Calculated properties

| compound | space group | system | theory | result | observed |
|---|---|---|---|---|---|
| Mn2OF2 | P-3m1 | - | r2SCAN+rVV10 | D_calc 4.75 g/cc; energy relative to the most stable decomposition products 72 meV atom⁻¹; cohesive energy 4.75 eV per atom | - |
| SrLi₂O₂ | No. 62 | - | r2SCAN meta-GGA | D_calc 4.02 g/cc; energy relative to the most stable decomposition products 84 meV atom⁻¹; cohesive energy 4.42 eV per atom | - |
| InAc | No. 221 | no spin | r2SCAN+rVV10 | D_calc 8.33 g/cc; cohesive energy 3.80 eV per atom; total density of states (TDOS) at EF 0.564 per eV per atom | - |
| Cu2B3N3I2 | P321 | - | r2SCAN+rVV10 | D_calc 4.42 g/cc; cohesive energy 5.32 eV per atom | - |
| TlPt₄As₄P₂ | No. 9 | - | r2SCAN meta-GGA | D_calc 10.85 g/cc; energy relative to the most stable decomposition products 35 meV atom⁻¹; cohesive energy 4.45 eV per atom; total density of states (TDOS) at EF 0.30 per eV per atom | - |
| neodymium oxytelluride (Nd₂O₂Te) | No. 139 | - | r2SCAN meta-GGA | D_calc 6.98 g/cc; energy relative to the most stable decomposition products -186 meV atom⁻¹ | - |
| CrB-type RuTh | - | - | DFT (PBE) | D_calc 12.28 g/cc; cohesive energy 7.03 eV per atom; total density of states (TDOS) at EF 0.63 per eV per atom | - |
| mercury indium selenide (HgIn₂Se₄) | No. 111 | - | r2SCAN meta-GGA | D_calc 6.02 g/cc; energy relative to the most stable decomposition products -24 meV atom⁻¹; cohesive energy 2.79 eV per atom | HgIn2Se4 (defect chalcopyrite, I-4): density = 6.3 g/cm³ |
| EuNa₂O₂ | No. 164 | - | r2SCAN meta-GGA | D_calc 5.13 g/cc; energy relative to the most stable decomposition products 129 meV atom⁻¹; cohesive energy 3.97 eV per atom; total density of states (TDOS) at EF 0.30 per eV per atom | - |
| KAg2ScCl6 | P21 | - | r2SCAN+rVV10 | D_calc 3.60 g/cc; energy relative to the most stable decomposition products 21 meV atom⁻¹; cohesive energy 3.67 eV per atom | - |
| FeBaO₃ | No. 160 | - | r2SCAN meta-GGA | D_calc 6.16 g/cc; energy relative to the most stable decomposition products -61 meV atom⁻¹; cohesive energy 5.31 eV per atom | FeBaO3 (perovskite type): density = 6.303 g/cm³ (X-ray cell volume) |
| CuNdOSe | No. 129 | - | r2SCAN meta-GGA | D_calc 7.17 g/cc; energy relative to the most stable decomposition products -12 meV atom⁻¹ | - |
| VLi₂CsO₄ | No. 44 | - | r2SCAN meta-GGA | D_calc 2.96 g/cc; energy relative to the most stable decomposition products 109 meV atom⁻¹; cohesive energy 4.88 eV per atom | - |
| LiB₄O₂N₃ | No. 42 | - | r2SCAN+rVV10 | D_calc 2.13 g/cc; energy relative to the most stable decomposition products 180 meV atom⁻¹; cohesive energy 6.37 eV per atom | - |
| NiSbTe | P213 | - | r2SCAN meta-GGA | D_calc 8.02 g/cc; energy relative to the most stable decomposition products 38 meV atom⁻¹; cohesive energy 3.35 eV per atom; total density of states (TDOS) at EF 0.47 per eV per atom | - |
| ScLaSi | No. 129 | - | DFT (PBE) | D_calc 4.63 g/cc; energy relative to the most stable decomposition products 19 meV atom⁻¹; cohesive energy 4.91 eV per atom; total density of states (TDOS) at EF 1.03 per eV per atom | - |
| MgCuSb | Pnma | - | r2SCAN meta-GGA | D_calc 5.94 g/cc; energy relative to the most stable decomposition products 91 meV atom⁻¹; cohesive energy 2.96 eV per atom; total density of states (TDOS) at EF 0.09 per eV per atom | - |
| AlTmO₃ | No. 194 | - | DFT (PBEsol) | D_calc 7.18 g/cc | - |
| Nb2In2C | R-3m | - | r2SCAN meta-GGA | D_calc 8.00 g/cc; cohesive energy 5.48 eV per atom; total density of states (TDOS) at EF 0.419 per eV per atom | - |
| AuPt₉ | No. 12 | - | r2SCAN+rVV10 | D_calc 21.18 g/cc; energy relative to the most stable decomposition products 22 meV atom⁻¹; cohesive energy 5.87 eV per atom; total density of states (TDOS) at EF 1.61 per eV per atom | - |
| Li2ZnS2 | R3m | - | r2SCAN meta-GGA | D_calc 2.72 g/cc; cohesive energy 3.38 eV per atom | - |
| YPtBi | F-43m | - | r2SCAN+rVV10 | D_calc 11.01 g/cc; energy relative to the most stable decomposition products -161 meV atom⁻¹; cohesive energy 5.49 eV per atom; total density of states (TDOS) at EF 0.01 per eV per atom | - |
| ordered Rb₀.₃₇₅K₀.₆₂₅NbN₂ | No. 7 | - | r2SCAN meta-GGA | D_calc 3.98 g/cc; energy relative to the most stable decomposition products -1 meV atom⁻¹; cohesive energy 5.21 eV per atom | - |
| Ba2Rh9B6 | P6/mmm | - | DFT (PBE) | D_calc 8.55 g/cc; cohesive energy 5.91 eV per atom; total density of states (TDOS) at EF 0.24 per eV per atom | - |